Simulation summary

YSc2AlN4 in C2/m
functional: GGA-PBE
bulk modulus B0: 185 GPa

SnGeTi2O8 in Pmmm
functional: MACE-MPA-0 (machine-learned potential)
bulk modulus B0: 194 GPa

Ti2HfCN2 in P-3m1
functional: SevenNet-l3i5 (machine-learned potential)
bulk modulus B0: 231 GPa

Sb4Se3S3 in P2/m
functional: PBE+D3(BJ)
bulk modulus B0: 39 GPa